Formula  System  Functional  Ground-state q_Bader(Mo) [e]  Bader charge on Mo in the core-hole state, including the charge of the hole [e]
bare Mo(110) slab  surface Mo atom (bonded to 10 Mo, and to 2 C of the adsorbate; 0.1 Å above the adsorbate-free surface's top heavy atom) beside intact adsorbed 2,2,6,6-tetramethyl-3,5-heptanedione (enol), θ = 0.65 nm⁻²  r²SCAN on r²SCAN+rVV10 geometries  0.28  -0.19